Computed values

Sc2Se in P63mc, fixed Sc2S cell
functional: HSE06 hybrid DFT
density of states within about 0.2 eV of the Fermi energy: 0.698 states/eV per atom

discandium carbide (Sc2C) in R-3m
functional: MS-B86bl
density of states within about 0.2 eV of the Fermi energy: 0.534 states/eV per atom
average v_F: 1.622 10⁵ m/s

Pd4CuGaP in P4/mmm
functional: DFT (PBEsol)
density of states within about 0.2 eV of the Fermi energy: 0.424 states/eV per atom
Voigt–Reuss–Hill shear modulus: 58.87 GPa
Hill-averaged Young's modulus: 159.6 GPa
c11: 247.1 GPa
c12: 165.9 GPa
c13: 142.7 GPa

Sc2ZrZnN in P4/mmm
functional: PBEsol+SOC
density of states within about 0.2 eV of the Fermi energy: 0.407 states/eV per atom